Computed values

AuCu2Cl3 [P3m1] by DFT-LDA → E_form -0.43 eV/atom